DFT results

compound & symmetry & case & method & remark & result & experimental value \\
\hline
LiCu$_3$ & I4/mmm, no. 139 & -1.5% biaxial strain in the (110) plane & PBE & - & DOS within ~0.2 eV of E$_F$ 0.303 states/eV per atom; average electron speed at the Fermi level 8.916 10⁵ m/s; elastic strain energy 3.115 meV/atom; mean biaxial stress (tension positive) -2.568 GPa & - \\
Zr$_2$SSe$_2$Te & P3m1, no. 156 & on the lattice of Mo2SSe2Te & LDA & - & DOS within ~0.2 eV of E$_F$ 0.646 states/eV per atom & - \\
CrGaF5 & Immm & - & PBEsol & - & DOS within ~0.2 eV of E$_F$ 0.181 states/eV per atom; spin polarisation of the electronic states near the Fermi level 100 %; max. atomic spin moment m$_s$ 3.670 μB & - \\
PtIr2NiSi4 & Pm & - & PBEsol & - & DOS within ~0.2 eV of E$_F$ 0.198 states/eV per atom & - \\
CoPt$_2$Ni & Pmmm, no. 47 & +3% biaxial strain in the (100) plane, other dimensions held & PBEsol & - & DOS within ~0.2 eV of E$_F$ 1.212 states/eV per atom; average electron speed at the Fermi level 3.043 10⁵ m/s; spin polarisation of the electronic states near the Fermi level -56.82 %; max. atomic spin moment m$_s$ 1.968 μB; elastic strain energy 38.44 meV/atom; mean biaxial stress (tension positive) 14.83 GPa & - \\
SnPtTe$_4$ & P2/m, no. 10 & - & PBE & - & DOS within ~0.2 eV of E$_F$ 0.369 states/eV per atom & - \\
P2O2Se & I4/mmm & on the lattice of P2O2S & PBEsol & - & DOS within ~0.2 eV of E$_F$ 0.111 states/eV per atom & - \\
Ag2Cu2PF & P4mm & at 10 GPa & r2SCAN & - & DOS within ~0.2 eV of E$_F$ 0.189 states/eV per atom & - \\
B1 ZrN & - & - & rSCAN & - & DOS within ~0.2 eV of E$_F$ 0.323 states/eV per atom; average electron speed at the Fermi level 10.49 10⁵ m/s; G$_H$ 161.2 GPa; Young's modulus E in the Hill approximation 402.2 GPa; elastic constant C$_{11}$ 566.9 GPa; elastic constant C$_{12}$ 115.0 GPa & shear modulus = 157 GPa (cubic rocksalt), Young's modulus = 510 GPa (fcc), C11 = 471 GPa (rock salt), C12 = 88 GPa (rock salt) \\
TaNb$_2$CN$_2$ & P$\bar{6}$m2, no. 187 & +4.5% biaxial strain in the (0001) plane, other dimensions held & PW91 & - & DOS within ~0.2 eV of E$_F$ 0.451 states/eV per atom & - \\
corundum-type Ti2O3 & R-3c & - & PBEsol & doubtful & DOS within ~0.2 eV of E$_F$ 0.407 states/eV per atom & - \\
ZrTi$_3$Si$_4$ & Pm, no. 6 & - & optB86b-vdW & - & DOS within ~0.2 eV of E$_F$ 0.321 states/eV per atom & - \\
TaHfSe$_4$ & P$\bar{6}$m2, no. 187 & - & PBE+D3(BJ) & - & DOS within ~0.2 eV of E$_F$ 0.524 states/eV per atom; G$_H$ 31.85 GPa; Young's modulus E in the Hill approximation 77.62 GPa; elastic constant C$_{11}$ 143.9 GPa; elastic constant C$_{12}$ 48.61 GPa; elastic constant C$_{13}$ 8.36 GPa & - \\
RuMoCN & P63mc & - & PBEsol & - & DOS within ~0.2 eV of E$_F$ 0.756 states/eV per atom & - \\
TiSeTe & P$\bar{6}$m2, no. 187 & - & PBE & - & DOS within ~0.2 eV of E$_F$ 0.498 states/eV per atom & - \\
InScPI & P4mm, no. 99 & at 1.5 GPa & r2SCAN & - & DOS within ~0.2 eV of E$_F$ 0.079 states/eV per atom & - \\
γ′-Fe$_4$N & Pm$\bar{3}$m, no. 221 & - & revTPSS & - & DOS within ~0.2 eV of E$_F$ 0.871 states/eV per atom; spin polarisation of the electronic states near the Fermi level -60.91 %; max. atomic spin moment m$_s$ 2.937 μB & ordered moment = 2 μB (perovskite type, for Fe, Fe(f) site) \\
YNb & Cm, no. 8 & - & PBEsol & - & DOS within ~0.2 eV of E$_F$ 1.323 states/eV per atom & - \\
Hg$_2$Cd & I4/mmm, no. 139 & - & rev-vdW-DF2 & - & DOS within ~0.2 eV of E$_F$ 0.316 states/eV per atom; average electron speed at the Fermi level 11.24 10⁵ m/s & - \\
LiCdH2 & P4/mmm & at 2.5 GPa & vdW-DF-cx & - & DOS within ~0.2 eV of E$_F$ 0.170 states/eV per atom; average electron speed at the Fermi level 9.144 10⁵ m/s & - \\
Ag$_3$In$_3$Sn$_2$ & Pm, no. 6 & - & LDA & - & DOS within ~0.2 eV of E$_F$ 0.363 states/eV per atom & - \\
Ti$_2$CN & P$\bar{3}$m1, no. 164 & - & PBEsol & - & DOS within ~0.2 eV of E$_F$ 0.437 states/eV per atom; average electron speed at the Fermi level 3.670 10⁵ m/s & - \\
A15 V3Pb & Pm-3n & - & LDA & - & DOS within ~0.2 eV of E$_F$ 1.325 states/eV per atom & - \\
TiMoSe$_4$ & P$\bar{6}$m2, no. 187 & +0.75% shear strain between [0001] and [11-20] & rev-vdW-DF2 & doubtful & DOS within ~0.2 eV of E$_F$ 0.223 states/eV per atom & - \\
CuGaSeTe & I4mm, no. 107 & - & rev-vdW-DF2 & - & DOS within ~0.2 eV of E$_F$ 0.454 states/eV per atom; average electron speed at the Fermi level 6.719 10⁵ m/s & - \\
YTaP$_2$Cl$_2$ & P$\bar{6}$m2, no. 187 & on the lattice of ScTaP2Cl2 & LDA & - & DOS within ~0.2 eV of E$_F$ 0.627 states/eV per atom & - \\
MgLu$_2$Ga & Fm$\bar{3}$m, no. 225 & - & PBEsol & - & DOS within ~0.2 eV of E$_F$ 0.587 states/eV per atom; average electron speed at the Fermi level 4.004 10⁵ m/s; G$_H$ 34.36 GPa; Young's modulus E in the Hill approximation 87.06 GPa; elastic constant C$_{11}$ 79.69 GPa; elastic constant C$_{12}$ 53.56 GPa & - \\
PbGeI6 & P312 & - & PBE+D3(BJ) & - & DOS within ~0.2 eV of E$_F$ 0.780 states/eV per atom & - \\
CuCdSn$_2$O$_6$ & R3, no. 146 & - & PBEsol & - & DOS within ~0.2 eV of E$_F$ 0.343 states/eV per atom; spin polarisation of the electronic states near the Fermi level -99.76 %; max. atomic spin moment m$_s$ 0.620 μB & - \\
CoNiSn$_2$ & Pnnm, no. 58 & - & PBEsol & - & DOS within ~0.2 eV of E$_F$ 0.585 states/eV per atom & - \\
Sn$_5$Ge$_3$ & Cm, no. 8 & +2% uniaxial strain along [010] & rSCAN & - & DOS within ~0.2 eV of E$_F$ 0.055 states/eV per atom & - \\
BN & P$\bar{6}$m2, no. 187 & started as WC type & GFN1-xTB (tight binding) & - & DOS within ~0.2 eV of E$_F$ 0.332 states/eV per atom; average electron speed at the Fermi level 4.943 10⁵ m/s; structural energy difference relative to the P$\bar{6}$m2 form 2371 meV/atom & - \\